{"compound": "4H-SiC", "space_group": "P63mc", "system": "Al on Si's site next to F on C's site, 4H polytype, charge 0, on the C site with 4 Si at 1.89 Å and the Si site with 4 C at 1.89 to 1.90 Å, atom: C with 3 Si at 1.85 to 1.86 Å and 1 Al at 1.93 Å, 1.9 Å from the defect", "method": "r2SCAN", "net Bader charge on C in the ground state [e]": -2.78, "C Bader charge variation ΔQ with respect to the perfect lattice [e]": -0.05}
{"compound": "pristine p(2×2)-reconstructed Ge(100) with buckled dimers", "system": "C atom (bonded to 3 C) of intact adsorbed Pt(MeCp)Me3, θ = 0.78 nm⁻²", "method": "r2SCAN on r2SCAN+rVV10 geometries", "remark": "partly dissociated, with a bond stretched by over 18%; at best metastable, as a reacted form is lower", "C Bader charge (ground state) [e]": -0.10}
{"compound": "hydroxylated (0001) surface of hexagonal La₂O₃ with 10.0 OH groups per nm²", "system": "C atom (bonded to N and 2 C) of intact adsorbed aniline, θ = 0.83 nm⁻²", "method": "r2SCAN on r2SCAN+rVV10 geometries", "remark": "one of several forms of this termination; the surface is metastable, as it has a lower form; a bond of the surface opens", "C Bader charge (ground state) [e]": 0.40}
{"compound": "clean β-Ga₂O₃(010) slab", "system": "C atom (bonded to 3 F and C; C-F 1.32 to 1.41 Å, C-C 1.50 Å) of intact adsorbed hexafluoroacetylacetone (enol), θ = 0.73 nm⁻²", "method": "r2SCAN on r2SCAN+rVV10 geometries", "remark": "the surface is metastable, as it has a lower form; at best metastable, as a reacted form is lower; a bond of the surface opens; less sure, as electrons probably drifted into a level that the hole pulls down", "Bader charge of C with the core hole (hole charge included) [e]": 0.82, "extra electrons in the adsorbate's Bader volumes with the core hole relative to the ground state (overestimate of charge transfer)": 0.19}
{"compound": "fluorinated wurtzite ZnO(10-10), with 11.9 F per nm²", "system": "C atom (in C5HF6O2; bonded to O and 2 C; one of 2 alike) of reacted hexafluoroacetylacetone (enol) (split into C5HF6O2 (on Zn) and H (on O)), coverage 0.75 per nm²", "method": "r2SCAN on r2SCAN+rVV10 geometries", "remark": "the surface is metastable, as it has a lower form; other products may be lower", "C Bader charge (ground state) [e]": 0.83, "highest minus lowest initial-state C 1s core-level shift (CLS) among like atoms [eV]": 0.11}
{"compound": "pristine monoclinic HfO₂(1̄11)", "system": "C atom (in C12H10Co2O6; bonded to 3 C and Co) of reacted dicobalt hexacarbonyl tert-butylacetylene (rearranged), θ = 0.76 nm⁻²", "method": "r2SCAN on r2SCAN+rVV10 geometries", "remark": "other products may be lower; less sure, as electrons probably drifted into a level that the hole pulls down", "Bader charge of C with the core hole (hole charge included) [e]": -1.16, "extra electrons in the adsorbate's Bader volumes with the core hole relative to the ground state (overestimate of charge transfer)": 0.18}
{"compound": "bare, unpassivated (101̄0) AlN", "system": "C atom (in C2H8NSi; bonded to 3 H and N; one of 2 alike) of reacted SiH3(NMe2) (split into C2H8NSi (on Al and N) and H (on Al)), θ = 1.08 nm⁻²", "method": "r2SCAN on r2SCAN+rVV10 geometries", "remark": "other products may be lower", "C Bader charge (ground state) [e]": 0.26, "Bader charge of C with the core hole (hole charge included) [e]": -0.83, "extra electrons in the adsorbate's Bader volumes with the core hole relative to the ground state (overestimate of charge transfer)": 0.16}
{"compound": "bare monoclinic ZrO2(-111)", "system": "C atom (bonded to 2 H, O and C; one of 4 alike) of intact adsorbed Si(OEt)4, coverage 0.75 per nm²", "method": "r2SCAN on r2SCAN+rVV10 geometries", "C Bader charge (ground state) [e]": 0.43, "Bader charge of C with the core hole (hole charge included) [e]": -0.58, "extra electrons in the adsorbate's Bader volumes with the core hole relative to the ground state (overestimate of charge transfer)": 0.15, "highest minus lowest initial-state C 1s core-level shift (CLS) among like atoms [eV]": 0.15}
{"compound": "platinum dialuminide", "space_group": "Fm3̄m", "system": "Cᵢ diffusion, C on the Pt site with that atom kicked out in the ground state, at the highest saddle point for 3D diffusion, where C has 2 Al and 2 Pt neighbors", "method": "r2SCAN", "net Bader charge of carbon [e]": -1.70, "QTAIM atomic basin volume of C [Å3]": 15.0}
{"compound": "Si(100)(2×1) with 0.5 ML OH and 0.5 ML H paired on each dimer, with OH confined to one side of the row", "system": "C atom (in a molecule with no bond to the surface; bonded to 3 H and C) of intact adsorbed HexSH, θ = 0.85 nm⁻²", "method": "r2SCAN on r2SCAN+rVV10 geometries", "remark": "the surface is metastable, as it has a lower form", "C Bader charge (ground state) [e]": 0.07, "Bader charge of C with the core hole (hole charge included) [e]": -1.09, "extra electrons in the adsorbate's Bader volumes with the core hole relative to the ground state (overestimate of charge transfer)": 0.05}
{"compound": "bare (110)-oriented molybdenum surface", "system": "C atom (in C2H6FSi; bonded to 3 H and Si) of reacted SiMe3F (split into C2H6FSi (on Mo) and CH3 (on Mo)), θ = 0.89 nm⁻²", "method": "r2SCAN on r2SCAN+rVV10 geometries", "remark": "other products may be lower", "C Bader charge (ground state) [e]": -0.72, "Bader charge of C with the core hole (hole charge included) [e]": -1.36, "extra electrons in the adsorbate's Bader volumes with the core hole relative to the ground state (overestimate of charge transfer)": 0.63}
{"compound": "bare (111)-oriented iridium surface", "system": "C atom (in C5H4; bonded to 2 C, and to 2 Ir of the surface) of the adsorbed product of the step C5H5* → C5H4* + H* (earlier: Cp is adsorbed alone), θ = 0.98 nm⁻²", "method": "r2SCAN on r2SCAN+rVV10 geometries", "remark": "the product may have lower forms", "C Bader charge (ground state) [e]": -0.17, "Bader charge of C with the core hole (hole charge included) [e]": -0.97, "extra electrons in the adsorbate's Bader volumes with the core hole relative to the ground state (overestimate of charge transfer)": 1.05}
{"compound": "bare (0001)-oriented cobalt surface", "system": "C atom (in CH3; bonded to 3 H, and to 3 Co of the surface) of the adsorbed product of the step NMe2* → NMe* + CH3* (earlier: NMe2 is adsorbed alone), θ = 1.19 nm⁻²", "method": "r2SCAN on r2SCAN+rVV10 geometries", "remark": "the product may have lower forms", "C Bader charge (ground state) [e]": -0.52, "Bader charge of C with the core hole (hole charge included) [e]": -1.23, "extra electrons in the adsorbate's Bader volumes with the core hole relative to the ground state (overestimate of charge transfer)": 0.64}
{"compound": "bare, unpassivated (100) MgO", "system": "C atom (bonded to N and 3 C; one of 2 alike) of intact adsorbed SiH2(NHtBu)2, θ = 0.71 nm⁻²", "method": "r2SCAN on r2SCAN+rVV10 geometries", "C Bader charge (ground state) [e]": 0.41, "Bader charge of C with the core hole (hole charge included) [e]": -0.70, "extra electrons in the adsorbate's Bader volumes with the core hole relative to the ground state (overestimate of charge transfer)": 0.12}
{"compound": "bare Cu(111)", "system": "C atom (bonded to H, O and 2 C; C-O 1.44 Å, C-C 1.51 Å; one of 3 alike) of intact adsorbed Ti(OiPr)4, coverage 0.67 per nm²", "method": "r2SCAN on r2SCAN+rVV10 geometries", "C Bader charge (ground state) [e]": 0.50, "Bader charge of C with the core hole (hole charge included) [e]": -0.57, "extra electrons in the adsorbate's Bader volumes with the core hole relative to the ground state (overestimate of charge transfer)": 0.46}
{"compound": "bare W(110)", "system": "C atom (in C12H30MoN4; bonded to N and 3 C; one of 2 alike) of reacted Mo(NtBu)2(NMe2)2 (split into C10H24MoN3 (on W) and C2H6N (on W)), coverage 0.67 per nm²", "method": "r2SCAN on r2SCAN+rVV10 geometries", "remark": "other products may be lower", "C Bader charge (ground state) [e]": 0.41, "Bader charge of C with the core hole (hole charge included) [e]": -0.66, "extra electrons in the adsorbate's Bader volumes with the core hole relative to the ground state (overestimate of charge transfer)": 0.65, "highest minus lowest initial-state C 1s core-level shift (CLS) among like atoms [eV]": 0.08}